DFT results

BiSb3P4Se4 (P1) by rVV10 → formation enthalpy 0.01 eV/atom